## rhombohedral AlNiPtLa (R3m)
DFT (PBEsol) results
ΔHf: -0.80 eV/atom